First-principles data

compound & symmetry & case & functional & result \\
\hline
rhodium(III) sulfide & P2$_{1}$/m, #11 & temperature: 300 & Boltzmann equation in PET-MAD, on a structure that the potential relaxed and DFT didn't & mean lattice thermal conductivity at 300 K by the Boltzmann equation in a learned potential 5.87 W/(m K); lattice thermal conductivity in its best direction at 300 K by the Boltzmann equation in a learned potential 10.48 W/(m K); lattice thermal conductivity in its worst direction at 300 K by the Boltzmann equation in a learned potential 2.54 W/(m K); ratio of the best direction's lattice thermal conductivity to the worst's at 300 K by the Boltzmann equation in a learned potential 4.13; mean lattice thermal conductivity with one isotope of each element at 300 K by the Boltzmann equation in a learned potential 5.89 W/(m K); mean width of the phonons, as a share of their frequency, at 300 K by the Boltzmann equation in a learned potential 1.4 % \\
TiCu$_{2}$Tl$_{2}$S$_{4}$ & P4$_{2}$/mcm, #132 & temperature: 300 & Boltzmann equation in PET-MAD, on a structure that the potential relaxed and DFT didn't & mean lattice thermal conductivity at 300 K by the Boltzmann equation in a learned potential 0.65 W/(m K); lattice thermal conductivity in its best direction at 300 K by the Boltzmann equation in a learned potential 0.87 W/(m K); lattice thermal conductivity in its worst direction at 300 K by the Boltzmann equation in a learned potential 0.20 W/(m K); ratio of the best direction's lattice thermal conductivity to the worst's at 300 K by the Boltzmann equation in a learned potential 4.43; mean lattice thermal conductivity with one isotope of each element at 300 K by the Boltzmann equation in a learned potential 0.65 W/(m K); mean width of the phonons, as a share of their frequency, at 300 K by the Boltzmann equation in a learned potential 6.0 % \\
Li$_{5}$NaN$_{2}$ & P6/mmm, #191 & temperature: 300 & Boltzmann equation in PET-MAD (on a structure that the potential relaxed and DFT didn't) & mean lattice thermal conductivity at 300 K by the Boltzmann equation in a learned potential 4.40 W/(m K); mean lattice thermal conductivity with one isotope of each element at 300 K by the Boltzmann equation in a learned potential 4.50 W/(m K); mean width of the phonons, as a share of their frequency, at 300 K by the Boltzmann equation in a learned potential 6.7 %; free path beyond which half of the heat is carried at 300 K by the Boltzmann equation in a learned potential 3.1 nm \\
BeMgGeO$_{4}$ & Pnma, #62 & temperature: 300 & Boltzmann equation in PET-MAD, on a structure that the potential relaxed and DFT didn't & mean lattice thermal conductivity at 300 K by the Boltzmann equation in a learned potential 16.82 W/(m K); lattice thermal conductivity in its best direction at 300 K by the Boltzmann equation in a learned potential 20.07 W/(m K); lattice thermal conductivity in its worst direction at 300 K by the Boltzmann equation in a learned potential 10.92 W/(m K); ratio of the best direction's lattice thermal conductivity to the worst's at 300 K by the Boltzmann equation in a learned potential 1.84; mean lattice thermal conductivity with one isotope of each element at 300 K by the Boltzmann equation in a learned potential 17.42 W/(m K); mean width of the phonons, as a share of their frequency, at 300 K by the Boltzmann equation in a learned potential 1.1 % \\
potassium perrhenate & I4$_{1}$/a, #88 & temperature: 300 & Boltzmann equation in PET-MAD, on a structure that the potential relaxed and DFT didn't & mean lattice thermal conductivity at 300 K by the Boltzmann equation in a learned potential 0.97 W/(m K); lattice thermal conductivity in its best direction at 300 K by the Boltzmann equation in a learned potential 0.99 W/(m K); lattice thermal conductivity in its worst direction at 300 K by the Boltzmann equation in a learned potential 0.93 W/(m K); ratio of the best direction's lattice thermal conductivity to the worst's at 300 K by the Boltzmann equation in a learned potential 1.06; mean lattice thermal conductivity with one isotope of each element at 300 K by the Boltzmann equation in a learned potential 0.97 W/(m K); mean width of the phonons, as a share of their frequency, at 300 K by the Boltzmann equation in a learned potential 6.3 % \\
CuSmBaAs$_{2}$ & P6$_{3}$mc, #186 & temperature: 300 & Boltzmann equation in PET-OMat, on a structure that the potential relaxed and DFT didn't & mean lattice thermal conductivity at 300 K by the Boltzmann equation in a learned potential 1.59 W/(m K); lattice thermal conductivity in its best direction at 300 K by the Boltzmann equation in a learned potential 1.77 W/(m K); lattice thermal conductivity in its worst direction at 300 K by the Boltzmann equation in a learned potential 1.21 W/(m K); ratio of the best direction's lattice thermal conductivity to the worst's at 300 K by the Boltzmann equation in a learned potential 1.46; mean lattice thermal conductivity with one isotope of each element at 300 K by the Boltzmann equation in a learned potential 1.60 W/(m K); mean width of the phonons, as a share of their frequency, at 300 K by the Boltzmann equation in a learned potential 3.0 % \\
LuLaP$_{2}$O$_{8}$ & Pc, #7 & temperature: 300 & Boltzmann equation in PET-OMat, on a structure that the potential relaxed and DFT didn't & mean lattice thermal conductivity at 300 K by the Boltzmann equation in a learned potential 1.91 W/(m K); lattice thermal conductivity in its best direction at 300 K by the Boltzmann equation in a learned potential 2.26 W/(m K); lattice thermal conductivity in its worst direction at 300 K by the Boltzmann equation in a learned potential 1.73 W/(m K); ratio of the best direction's lattice thermal conductivity to the worst's at 300 K by the Boltzmann equation in a learned potential 1.31; mean lattice thermal conductivity with one isotope of each element at 300 K by the Boltzmann equation in a learned potential 1.92 W/(m K); mean width of the phonons, as a share of their frequency, at 300 K by the Boltzmann equation in a learned potential 2.5 % \\
HfK$_{4}$O$_{4}$ & P$\bar{1}$, #2 & temperature: 300 & Boltzmann equation in PET-MAD, on a structure that the potential relaxed and DFT didn't & mean lattice thermal conductivity at 300 K by the Boltzmann equation in a learned potential 1.38 W/(m K); lattice thermal conductivity in its best direction at 300 K by the Boltzmann equation in a learned potential 1.52 W/(m K); lattice thermal conductivity in its worst direction at 300 K by the Boltzmann equation in a learned potential 1.22 W/(m K); ratio of the best direction's lattice thermal conductivity to the worst's at 300 K by the Boltzmann equation in a learned potential 1.24; mean lattice thermal conductivity with one isotope of each element at 300 K by the Boltzmann equation in a learned potential 1.38 W/(m K); mean width of the phonons, as a share of their frequency, at 300 K by the Boltzmann equation in a learned potential 5.1 % \\